{"formula": "AlFeMnW", "sg": "F-43m", "xc": "LDA", "formation energy per atom [eV per atom]": -0.32}